| compound | space group | case | method | calculated energy gap [eV] |
|---|---|---|---|---|
| K4ZnAs2 | No. 166 | - | HSE06@PBE | 1.38 |
| La2AuAgAl6 | No. 99 | -1% uniaxial strain along [010] | GGA-PBE | 0.00 |